{"compound": "single Au adatom on one-layer MoSe2", "method": "transition-state theory on PBEsol with r²SCAN+rVV10's prefactor", "remark": "the same calculation in r2SCAN+rVV10 missed its lab check on barriers; the search for paths was incomplete", "adatom hop rate per path along the easy diffusion direction at 25 °C [s⁻¹]": 5e+09}
{"compound": "reaction 3 WOF4(g) + 3/2 (CH3)2NNH2(g) → W(s) + 2 WF6(g) + 3 CO(g) + 6 H2(g) + 3/2 N2(g)", "method": "CCSD(T) with measured sublimation enthalpies", "heat of reaction at 298 K (ΔH) [eV]": 3.70}